Calculated properties

harmonic transition-state theory on rev-vdW-DF2 predicts that the ring opening of adsorbed cyclo[BBB] to adsorbed BBB on Rh(211) (remark: this method missed its lab check on barriers; the surface itself rearranges; the saddle has no imaginary mode on a rigid slab; the barrier may be too low, as DFT didn't follow the whole path) has a log10 of the backward rate constant in s⁻¹ (300 °C) of 5.2.
harmonic transition-state theory on r2SCAN+rVV10//rev-vdW-DF2 predicts that the conversion of SiF* to F* + Si* on a δ-Ni2Si(100) slab terminated by its Ni layer (bulk axes b < a < c) (remark: the same calculation in rev-vdW-DF2 missed its lab check on barriers; the surface itself rearranges) has a log10 of the backward rate constant in s⁻¹ (300 °C, per site at unit coverages) of 8.2.
harmonic transition-state theory on r2SCAN+rVV10//rev-vdW-DF2 predicts that the dissociation step *AlH(CH3)2Cl → *AlH(CH3)Cl + *CH3 on the Al-terminated (001) facet of theta-phase CuAl2 (remark: the same calculation in rev-vdW-DF2 missed its lab check on barriers) has a log10 of the backward rate constant in s⁻¹ (300 °C, per site at unit coverages) of 7.2.
harmonic transition-state theory on rev-vdW-DF2 predicts that the surface reaction SiBr* + H* → HBr* + Si* on the Si-terminated tetragonal MoSi2(112) surface (remark: this method missed its lab check on barriers) has a log10 of the backward rate constant in s⁻¹ (300 °C, per site at unit coverages) of 11.3.
harmonic transition-state theory on rev-vdW-DF2 predicts that the reaction MoO(CH3)Cl2* + H* → MoOCl2* + CH4* on Mo(110) (remark: this method missed its lab check on barriers; a lower path, on which other bonds change too, may exist; the barrier may be far too high, as the path may not begin at the reactant's lowest pose; further bonds break past the saddle) has a log10 of the backward rate constant in s⁻¹ (300 °C, per site at unit coverages) of -0.1.
harmonic transition-state theory on RPBE//rev-vdW-DF2 predicts that the reaction Ta(CH3)3Cl2* + AlH3* → Ta(CH3)3Cl* + AlH3Cl* on the Al-terminated Al3Ta(110) surface (remark: a lower path, on which other bonds change too, may exist) has a log10 of the backward rate constant in s⁻¹ (300 °C, per site at unit coverages) of -5.9.
harmonic transition-state theory on optB88-vdW//rev-vdW-DF2 predicts that the fragmentation of adsorbed Ru(PF3) into one Ru adatom and adsorbed PF3 on Ru(0001) already carrying 9.8 O adatoms per square nanometer (1.02 nm² cell) (remark: the same calculation in rev-vdW-DF2 missed its lab check on clean surfaces' barriers; the layer rearranges into a higher form than its reference, and a lower one may exist; the barrier may be too high, as the path starts above the reactants' lowest state; the saddle has no imaginary mode on a rigid slab) has a log10 of the backward rate constant in s⁻¹ (300 °C, per site at unit coverages) of 2.9.
harmonic transition-state theory on RPBE//rev-vdW-DF2 predicts that splitting of chemisorbed C2H6 into adsorbed C2H5 and a hydrogen adatom on Si-terminated NbSi2(10-12) has a log10 of the backward rate constant in s⁻¹ (300 °C, per site at unit coverages) of 1.0 and a log10 of the reaction probability per collision from the gas (300 °C) of -15.4.
harmonic transition-state theory on RPBE//rev-vdW-DF2 gives NH3* + F* → NH2* + HF* on NiSi(111) (Ni/Si termination) (remark: a lower minimum than the products' lies just after the saddle) a log10 of the backward rate constant in s⁻¹ (300 °C, per site at unit coverages) of 10.6.
harmonic transition-state theory on r2SCAN+rVV10//rev-vdW-DF2 gives SiH2F* → SiHF* + H* on W(110) (remark: the same calculation in rev-vdW-DF2 missed its lab check on barriers) a log10 of the backward rate constant in s⁻¹ (300 °C, per site at unit coverages) of 8.4.
harmonic transition-state theory on RPBE//rev-vdW-DF2 predicts that the reaction chd* → cyclo[CH2CHCHCHCHCH]* + H* on N/Ti-terminated TiN(100) (chd: 1,3-cyclohexadiene) has a log10 of the backward rate constant in s⁻¹ (300 °C, per site at unit coverages) of 5.3 and a log10 of the reaction probability per collision from the gas (300 °C) of -18.3.
harmonic transition-state theory on r2SCAN+rVV10//rev-vdW-DF2 predicts that the reaction Co(EtCp)* → Co* + (EtCp)* on Al/Co-terminated CoAl(110) (remark: the same calculation in rev-vdW-DF2 missed its lab check on barriers; the energy of spin polarization is rev-vdW-DF2's; the program warned about an electronic state; may be too high, as its change with spin is borrowed; DFT didn't follow the whole path; the slab's lower magnetic state isn't used) has a log10 of the backward rate constant in s⁻¹ (300 °C, per site at unit coverages) of 6.8.